Computed values

Au substituting for Si in Ta2Si in I4/mcm (1 in 8) was studied in DFT (r2SCAN), where its substitution energy equals 2.1 eV. Within DFT-PBEsol, a (001) film of SrMg6La5 (about 8 Å thick ({110} on the underlying cubic axes), with Nd for the outermost La) is found to have a work function of 3.2 eV. YbScBi4O8I2 in I4/mmm was studied in DFT-PBEsol, where its formation energy equals -1.9 eV/atom. Within DFT-PBEsol, the (110) surface of Zr3Ni in Cmcm (12.3 Å film) is found to have a density of states within about 0.2 eV of the Fermi level of 1.013 states/eV per atom. Ti substituting for Nb (site 2 of 2) in Nb3MnSe6 in P6322 (1 in 12) was studied in hybrid DFT (HSE06), where its density of states within about 0.4 eV of the Fermi level equals 0.290 states/eV per atom, its net spin moment of the cell equals 15.87 μB and its largest spin moment on one atom equals 4.304 μB. A (100) slab of NbPd in C2/m (18.1 Å slab) was studied in DFT (r2SCAN), where its work function equals 4.3 eV. Within DFT (r2SCAN), a (10-10) slab of hexagonal Ti3Sn (15.2 Å slab) is found to have a surface energy of 1.7 J/m2. Within DFT (r2SCAN), a (110) slab of RhCo2Ni2Al5 in P4/mmm (8.1 Å slab) is found to have a surface energy of 2.0 J/m2. The V(Ba)^× defect (site 2 of 3) in Ba6In2O in P21/c (36-atom supercell, referenced to the pure elements) was studied in DFT-PBEsol, where its formation energy equals 0.8 eV. Zn2In3AlO8 in R-3m was studied in r2SCAN+D3(BJ)-ATM, where its theoretical widest gap near the Fermi level equals 2.344 eV and its theoretical gap between filled and empty levels equals 2.344 eV. Within PET-OMat-S (machine-learned potential), BaPdGe in P213 is found to have a lowest optical phonon at the zone centre (negative if imaginary) of 49.48 cm⁻¹. Within vdW-DF-cx, a (110) slab of inverse Heusler Mn2CoSb (8.3 Å slab) (remark: doubtful: it includes the strain energy of another functional's geometry) is found to have a surface energy of 2.0 J/m2.